Cs$_2$PdS$_2$ (cesium palladium sulfide) in Immm, no. 71, (010) surface plane, 7.4 Å film by HSE12s => E$_{vac}$ − E$_{CBM}$ 2.0 eV
Rb2MgCl2Br2 in I4/mmm, (100) surface, 10.0 Å film by vdW-DF-cx => E$_{vac}$ − E$_{CBM}$ 1.4 eV
KZrF5 in Immm, (001) surface, 4.6 Å film by DFT (LDA) => E$_{vac}$ − E$_{CBM}$ 3.3 eV
Mo$_2$S$_3$Se$_3$Ti in Cm, no. 8, two-dimensional (2D) nanosheet, 1 layer by DFT (LDA) (remark: doubtful) => E$_{vac}$ − E$_{CBM}$ 5.8 eV